monoclinic PdAuBi₃ in P2₁/m, (001) facet, slab: large by the study of adsorption in BEEF-vdW (on RPBE's structures) -> standard deviation of the hydrogen adsorption energy over the BEEF-vdW ensemble 0.10 eV, Bayesian error estimate for the CO adsorption energy (BEEF-vdW) 0.23 eV, BEEF-vdW ensemble uncertainty in the adsorption energy difference between H and CO 0.22 eV
monoclinic Ir₃PtSn₄ in P2₁/c, (100) facet, slab: large by the study of adsorption in BEEF-vdW (on RPBE's structures) -> standard deviation of the hydrogen adsorption energy over the BEEF-vdW ensemble 0.09 eV, standard deviation of the sulfur adsorption energy over the BEEF-vdW ensemble 0.10 eV, BEEF-vdW ensemble standard deviation of E_ads(H) − E_ads(S) 0.05 eV
C54 NbSi₂, (311) facet, slab: large by the study of adsorption in BEEF-vdW (on RPBE's structures) -> standard deviation of the hydrogen adsorption energy over the BEEF-vdW ensemble 0.08 eV
rhombohedral CoTe₃ in R3̄, (101̄1) facet, slab: large by the study of adsorption in BEEF-vdW (on RPBE's structures) -> standard deviation of the hydrogen adsorption energy over the BEEF-vdW ensemble 0.11 eV, standard deviation of the sulfur adsorption energy over the BEEF-vdW ensemble 0.08 eV, BEEF-vdW ensemble standard deviation of E_ads(H) − E_ads(S) 0.11 eV
cubic WN in Pm3̄m, (100) facet, slab: large by the study of adsorption in BEEF-vdW (on RPBE's structures) -> standard deviation of the hydrogen adsorption energy over the BEEF-vdW ensemble 0.09 eV, standard deviation of the nitrogen adsorption energy over the BEEF-vdW ensemble 0.14 eV, BEEF-vdW ensemble standard deviation of E_ads(H) − E_ads(N) 0.16 eV
orthorhombic ZrZnAs₂ in Pmmn, (001) facet, slab: large by the study of adsorption in BEEF-vdW (on RPBE's structures) -> standard deviation of the hydrogen adsorption energy over the BEEF-vdW ensemble 0.07 eV, Bayesian error estimate for the OH adsorption energy (BEEF-vdW) 0.28 eV, BEEF-vdW ensemble uncertainty in the adsorption energy difference between H and OH 0.29 eV
trigonal MgHf₂N₃ in P3̄m1, (101̄2) facet, slab: large by the study of adsorption in BEEF-vdW (on RPBE's structures) -> standard deviation of the hydrogen adsorption energy over the BEEF-vdW ensemble 0.25 eV
monoclinic PtSi₂ in P2₁/c, (111) facet, slab: large by the study of adsorption in BEEF-vdW (on RPBE's structures) -> standard deviation of the hydrogen adsorption energy over the BEEF-vdW ensemble 0.06 eV, Bayesian error estimate for the CO adsorption energy (BEEF-vdW) 0.12 eV, BEEF-vdW ensemble uncertainty in the adsorption energy difference between H and CO 0.07 eV